PBE0@PBE run on ordered In0.5Ga0.5S0.25Se0.75 [No. 8], two-dimensional crystal, 2-layer-thick film finished: computed minimum direct band gap = 2.620 eV